Simulation summary

bixbyite In2O3, point defect N_i, charge +2, spin 1/2, about C1 symmetry, nucleus: In with 6 O at 2.10 to 2.27 Å, 2.85 Å from the atom with the most spin
functional: PBEsol on HSE06 geometries
¹¹⁵In nuclear quadrupole coupling constant: 210 MHz
site spin magnetisation (Voronoi-cell integration): 0.007 electrons